DFT results

Pb-ended PbTiO3(100)/Bi(0001) interface by r2SCAN+rVV10 -> interface spacing 3.31 Å
Sr-ended SrMoO3(001)/Cd(0001) interface by r2SCAN+rVV10 -> interface spacing 3.07 Å
Na2O(111)/Mg(0001) interface by r2SCAN+rVV10 -> interface spacing 3.21 Å
Pd(001) on SiO2(001) (α-cristobalite structure) by r2SCAN+rVV10 -> interface spacing 2.18 Å
Pb-ended PbTiO3(100)/Cd(0001) interface by r2SCAN+rVV10 -> interface spacing 2.98 Å
Fe(110) on LiAlO2(100) (γ-LiAlO2 structure) by r2SCAN+rVV10 -> interface spacing 1.80 Å
quartz-structured SiO2(0001)/Pb(111) interface by r2SCAN+rVV10 -> interface spacing 3.40 Å
Pb-ended PbTiO3(100)/Pb(001) interface by r2SCAN+rVV10 -> interface spacing 3.24 Å
B2O3(01−11)/Sn(100) interface by r2SCAN+rVV10 -> interface spacing 3.00 Å
PbF2(110)/Tl(0001) interface by r2SCAN+rVV10 -> interface spacing 2.96 Å
Sr-ended SrVO3(001)/Ag(001) interface by r2SCAN+rVV10 -> interface spacing 3.09 Å
NaCl(001)/Au(111) interface by r2SCAN+rVV10 -> interface spacing 3.09 Å